gaseous MoO(NMe2)⁻, triplet, anion of: (dimethylamido)oxomolybdenum / ωB97M-V//ωB97X-D3(BJ) / electronic energy of the quintet relative to the triplet: 0.28 eV